1. cubic Mg$_2$GeO$_4$ (space group Fd$\bar{3}$m, #227), Ge self-interstitial, at the chemical potential limit most favorable to the defect: r²SCAN with HSE06 band edges (remark: further charges may be stable) formation energy with Fermi level at valence band top (charge +3) -2.39 eV, formation energy with Fermi level at valence band top (charge +2) -0.77 eV